crystal & symmetry & case & theory & reflectivity at 589 nm [%] & refractive index at a wavelength of 589 nm & k (589 nm) & refractive index at a wavelength of 193 nm & k (193 nm) \\
\hline
Pt$_5$Cu & P4/mmm & - & GGA-PBEsol & 76.74 & 1.970 & 5.006 & 1.490 & 1.304 \\
Ni$_2$In & Cmcm & -1.5% uniaxial strain parallel to [100] & r²SCAN & 55.31 & 1.854 & 2.906 & 1.405 & 2.280 \\
In$_2$ZnSiO$_4$ & C2/m & biaxial ε$_∥$ = +4.5%, (001) plane & r²SCAN & 44.80 & 2.936 & 2.405 & 1.438 & 0.875 \\
In4PBi2Sb & I-4 & - & r²SCAN & 39.71 & 3.483 & 1.735 & 0.874 & 2.116 \\